DFT results

C12H12NO2P (space group P2_1, monoclinic)
functional: r2SCAN+rVV10
electron DOS effective mass: 11 m0
conduction-band effective DOS at 300 K: 8.7e+20 per cm³
energy offset of the second conduction band from the first: 0.00 eV
hole effective mass mh*: 6.4 m0
hole DOS mass mdh: 13 m0
effective density of states for holes at T = 300 K: 1.2e+21 per cm³

RbK3Mo2O8 (space group P-3m1)
functional: r²SCAN
electron DOS effective mass: 7.4 m0
conduction-band effective DOS at 300 K: 5.1e+20 per cm³
energy offset of the second conduction band from the first: 0.01 eV
hole effective mass mh*: 9.4 m0
hole DOS mass mdh: 24 m0
effective density of states for holes at T = 300 K: 2.9e+21 per cm³

sulfospurrite (calcium sulfosilicate)
functional: r²SCAN
electron DOS effective mass: 0.58 m0
conduction-band effective DOS at 300 K: 1.1e+19 per cm³
energy offset of the second conduction band from the first: 0.39 eV
hole effective mass mh*: 8.5 m0
hole DOS mass mdh: 9.8 m0
effective density of states for holes at T = 300 K: 7.7e+20 per cm³

AlAm2TaO6 (space group I4/m, tetragonal)
functional: r²SCAN
electron DOS effective mass: 1.7 m0
conduction-band effective DOS at 300 K: 5.8e+19 per cm³
separation between the lowest conduction band and the next one of the same spin: 0.00 eV
hole effective mass mh*: 3.8 m0
hole DOS mass mdh: 14 m0
effective density of states for holes at T = 300 K: 1.3e+21 per cm³

LiOsWO6 (space group P4_2nm, tetragonal)
functional: r²SCAN
electron DOS effective mass: 5.7 m0
conduction-band effective DOS at 300 K: 3.4e+20 per cm³
separation between the lowest conduction band and the next one of the same spin: 0.00 eV
hole effective mass mh*: 3.0 m0
hole DOS mass mdh: 6.8 m0
effective density of states for holes at T = 300 K: 4.5e+20 per cm³

In2BP3O12 (space group P6_3/m, hexagonal)
functional: r²SCAN
electron DOS effective mass: 0.57 m0
conduction-band effective DOS at 300 K: 1.1e+19 per cm³
energy offset of the second conduction band from the first: 1.32 eV
hole effective mass mh*: 12 m0
hole DOS mass mdh: 12 m0
effective density of states for holes at T = 300 K: 1.1e+21 per cm³

C19H14NOPS (space group P-1, triclinic)
functional: r2SCAN+rVV10
electron DOS effective mass: 13 m0
conduction-band effective DOS at 300 K: 1.1e+21 per cm³
energy offset of the second conduction band from the first: 0.00 eV
hole effective mass mh*: 18 m0
hole DOS mass mdh: 8.2 m0
effective density of states for holes at T = 300 K: 5.9e+20 per cm³

Ge3Ir2Te3 (space group R-3, rhombohedral)
functional: r²SCAN
electron DOS effective mass: 0.57 m0
conduction-band effective DOS at 300 K: 1.1e+19 per cm³
energy offset of the second conduction band from the first: 0.00 eV
hole effective mass mh*: 0.15 m0
hole DOS mass mdh: 0.14 m0
effective density of states for holes at T = 300 K: 1.3e+18 per cm³

Tl3Y3NpS8 (space group R-3m, rhombohedral)
functional: r2SCAN+rVV10
electron DOS effective mass: 7.5 m0
conduction-band effective DOS at 300 K: 5.2e+20 per cm³
separation between the lowest conduction band and the next one of the same spin: 0.02 eV
hole effective mass mh*: 0.43 m0
hole DOS mass mdh: 0.48 m0
effective density of states for holes at T = 300 K: 8.3e+18 per cm³

LaCuS2 (space group Pnma, orthorhombic)
functional: r²SCAN
electron DOS effective mass: 2.8 m0
conduction-band effective DOS at 300 K: 1.2e+20 per cm³
energy offset of the second conduction band from the first: 0.00 eV
hole effective mass mh*: 1.9 m0
hole DOS mass mdh: 3.7 m0
effective density of states for holes at T = 300 K: 1.8e+20 per cm³

CsTl2TaO4 (space group Imm2, orthorhombic)
functional: r²SCAN
electron DOS effective mass: 0.71 m0
conduction-band effective DOS at 300 K: 1.5e+19 per cm³
energy offset of the second conduction band from the first: 1.06 eV
hole effective mass mh*: 1.9 m0
hole DOS mass mdh: 2.7 m0
effective density of states for holes at T = 300 K: 1.1e+20 per cm³

Sr2Fe2O5 (space group Fmmm, orthorhombic)
functional: r2SCAN+U
electron DOS effective mass: 1.9 m0
conduction-band effective DOS at 300 K: 6.5e+19 per cm³
separation between the lowest conduction band and the next one of the same spin: 0.01 eV
hole effective mass mh*: 0.74 m0
hole DOS mass mdh: 2.6 m0
effective density of states for holes at T = 300 K: 1.1e+20 per cm³

Cs3Ce2AgS6 (space group C2/m)
functional: r2SCAN+rVV10
electron DOS effective mass: 22 m0
conduction-band effective DOS at 300 K: 2.7e+21 per cm³
energy offset of the second conduction band from the first: 0.00 eV
hole effective mass mh*: 2.6 m0
hole DOS mass mdh: 7.0 m0
effective density of states for holes at T = 300 K: 4.7e+20 per cm³

K2InGaBr4 (space group P2/m)
functional: r2SCAN+rVV10
electron DOS effective mass: 0.49 m0
conduction-band effective DOS at 300 K: 8.5e+18 per cm³
energy offset of the second conduction band from the first: 0.67 eV
hole effective mass mh*: 4.1 m0
hole DOS mass mdh: 7.9 m0
effective density of states for holes at T = 300 K: 5.6e+20 per cm³

KErTe4 (space group P4/nbm)
functional: r2SCAN+rVV10
electron DOS effective mass: 2.9 m0
conduction-band effective DOS at 300 K: 1.3e+20 per cm³
energy offset of the second conduction band from the first: 0.00 eV
hole effective mass mh*: 0.38 m0
hole DOS mass mdh: 0.81 m0
effective density of states for holes at T = 300 K: 1.8e+19 per cm³

Li2HgZnF6 (space group R3)
functional: r²SCAN
electron DOS effective mass: 0.56 m0
conduction-band effective DOS at 300 K: 1e+19 per cm³
energy offset of the second conduction band from the first: 4.90 eV
hole effective mass mh*: 5.7 m0
hole DOS mass mdh: 14 m0
effective density of states for holes at T = 300 K: 1.3e+21 per cm³

Ra3PuSe7 (space group Imm2, orthorhombic)
functional: r2SCAN+rVV10
electron DOS effective mass: 16 m0
conduction-band effective DOS at 300 K: 1.6e+21 per cm³
separation between the lowest conduction band and the next one of the same spin: 0.07 eV
hole effective mass mh*: 1.8 m0
hole DOS mass mdh: 1.9 m0
effective density of states for holes at T = 300 K: 6.7e+19 per cm³

Co2Sn3S3 (space group R-3)
functional: r²SCAN
electron DOS effective mass: 7.5 m0
conduction-band effective DOS at 300 K: 5.2e+20 per cm³
energy offset of the second conduction band from the first: 0.00 eV
hole effective mass mh*: 0.30 m0
hole DOS mass mdh: 0.27 m0
effective density of states for holes at T = 300 K: 3.6e+18 per cm³

Rb2TiHF7 (space group P2_1/m, monoclinic)
functional: r²SCAN
electron DOS effective mass: 45 m0
conduction-band effective DOS at 300 K: 7.5e+21 per cm³
energy offset of the second conduction band from the first: 0.00 eV
hole effective mass mh*: 32 m0
hole DOS mass mdh: 26 m0
effective density of states for holes at T = 300 K: 3.4e+21 per cm³

Cs2PaI4Cl2 (space group C2/m)
functional: r2SCAN+rVV10
electron DOS effective mass: 9.5 m0
conduction-band effective DOS at 300 K: 7.4e+20 per cm³
separation between the lowest conduction band and the next one of the same spin: 0.00 eV
exchange splitting between the conduction band minima of the two spin channels: 0.50 eV
hole DOS mass mdh: 19 m0
effective density of states for holes at T = 300 K: 2.1e+21 per cm³

CuCoF5 (space group C2/c, monoclinic)
functional: r2SCAN+U
electron DOS effective mass: 19 m0
conduction-band effective DOS at 300 K: 2.1e+21 per cm³
separation between the lowest conduction band and the next one of the same spin: 0.00 eV
hole effective mass mh*: 8.1 m0
hole DOS mass mdh: 11 m0
effective density of states for holes at T = 300 K: 8.6e+20 per cm³

K2Na3TlCl6 (space group C2/m, monoclinic)
functional: r2SCAN+rVV10
electron DOS effective mass: 2.1 m0
conduction-band effective DOS at 300 K: 7.6e+19 per cm³
energy offset of the second conduction band from the first: 1.04 eV
hole effective mass mh*: 1.7 m0
hole DOS mass mdh: 2.8 m0
effective density of states for holes at T = 300 K: 1.2e+20 per cm³

Na6BaBr8 (space group Fm-3m)
functional: r2SCAN+rVV10
electron DOS effective mass: 0.34 m0
conduction-band effective DOS at 300 K: 4.9e+18 per cm³
energy offset of the second conduction band from the first: 0.92 eV
hole effective mass mh*: 3.6 m0
hole DOS mass mdh: 13 m0
effective density of states for holes at T = 300 K: 1.1e+21 per cm³

TlAg2(CO3)2 (space group P-1)
functional: r²SCAN
electron DOS effective mass: 9.4 m0
conduction-band effective DOS at 300 K: 7.2e+20 per cm³
separation between the lowest conduction band and the next one of the same spin: 2.52 eV
hole effective mass mh*: 1.4 m0
hole DOS mass mdh: 7.2 m0
effective density of states for holes at T = 300 K: 4.8e+20 per cm³